[r2SCAN] ordered Cd0.25Zn0.75O in P3m1, no. 156 (remark: signs depend on the cell's orientation): piezoelectric stress coefficient e15 = -0.62 C m⁻², piezoelectric stress coefficient e22 = 0.12 C m⁻², piezoelectric stress coefficient e31 = -0.52 C m⁻², piezoelectric stress coefficient e33 = 1.14 C m⁻²
[r2SCAN] KBiP2S6 in P21, no. 4 (remark: signs depend on the cell's orientation): piezoelectric stress coefficient e34 = -0.10 C m⁻², piezoelectric stress coefficient e36 = -0.11 C m⁻²
[r2SCAN] AgZn2AlSe4 in I-42m, no. 121 (remark: signs depend on the cell's orientation): piezoelectric stress coefficient e14 = -0.10 C m⁻², piezoelectric stress coefficient e36 = -0.01 C m⁻²
[r2SCAN+U and PBEsol+U] Ba5Mo2O10 in Cc, no. 9 (remark: signs depend on the cell's orientation): piezoelectric stress coefficient e11 = 0.88 C m⁻², piezoelectric stress coefficient e12 = 0.27 C m⁻², piezoelectric stress coefficient e13 = -0.45 C m⁻², piezoelectric stress coefficient e15 = 0.42 C m⁻², piezoelectric stress coefficient e24 = 0.30 C m⁻², piezoelectric stress coefficient e26 = -0.33 C m⁻²
[r2SCAN+rVV10 and r2SCAN] Ba(AsF6)2 in P1 (remark: signs depend on the cell's orientation): piezoelectric stress coefficient e31 = -0.02 C m⁻², piezoelectric stress coefficient e32 = 0.01 C m⁻², piezoelectric stress coefficient e33 = -0.03 C m⁻², piezoelectric stress coefficient e34 = 0.00 C m⁻², piezoelectric stress coefficient e35 = 0.03 C m⁻², piezoelectric stress coefficient e36 = 0.00 C m⁻²
[r2SCAN+rVV10 and r2SCAN] BaAg2SnTeSe3 in P1, no. 1 (remark: signs depend on the cell's orientation): piezoelectric stress coefficient e31 = -0.02 C m⁻², piezoelectric stress coefficient e32 = -0.21 C m⁻², piezoelectric stress coefficient e33 = -0.03 C m⁻², piezoelectric stress coefficient e34 = -0.16 C m⁻², piezoelectric stress coefficient e35 = 0.07 C m⁻², piezoelectric stress coefficient e36 = -0.13 C m⁻²
[r2SCAN+rVV10 and r2SCAN] InAlS3 in Cmc21, no. 36 (remark: signs depend on the cell's orientation): piezoelectric stress coefficient e15 = -0.67 C m⁻², piezoelectric stress coefficient e24 = -0.13 C m⁻², piezoelectric stress coefficient e31 = -0.62 C m⁻², piezoelectric stress coefficient e32 = -0.15 C m⁻², piezoelectric stress coefficient e33 = 0.22 C m⁻²
[r2SCAN+rVV10 and r2SCAN] Ca3As2P in P-62m, no. 189 (remark: signs depend on the cell's orientation): piezoelectric stress coefficient e11 = -0.02 C m⁻²
[r2SCAN+rVV10 and r2SCAN] AlSiAsS in P3m1, no. 156 (remark: signs depend on the cell's orientation): piezoelectric stress coefficient e15 = 0.04 C m⁻², piezoelectric stress coefficient e22 = 0.04 C m⁻², piezoelectric stress coefficient e31 = -0.02 C m⁻², piezoelectric stress coefficient e33 = 0.10 C m⁻²
[r2SCAN+rVV10 and r2SCAN] ZnGa2Te2Se2 in P1, no. 1 (remark: signs depend on the cell's orientation): piezoelectric stress coefficient e31 = 0.02 C m⁻², piezoelectric stress coefficient e32 = -0.02 C m⁻², piezoelectric stress coefficient e33 = 0.00 C m⁻², piezoelectric stress coefficient e34 = 0.03 C m⁻², piezoelectric stress coefficient e35 = 0.03 C m⁻², piezoelectric stress coefficient e36 = -0.07 C m⁻²
[r2SCAN+rVV10 and r2SCAN] Ba4OBr6 in P63mc, no. 186 (remark: signs depend on the cell's orientation): piezoelectric stress coefficient e15 = 0.02 C m⁻², piezoelectric stress coefficient e31 = 0.07 C m⁻², piezoelectric stress coefficient e33 = -0.26 C m⁻²
[r2SCAN] ScGa3N4 in Cm (remark: signs depend on the cell's orientation): piezoelectric stress coefficient e11 = -0.49 C m⁻², piezoelectric stress coefficient e12 = 0.27 C m⁻², piezoelectric stress coefficient e13 = 0.06 C m⁻², piezoelectric stress coefficient e15 = -0.64 C m⁻², piezoelectric stress coefficient e24 = 0.33 C m⁻², piezoelectric stress coefficient e26 = 0.17 C m⁻²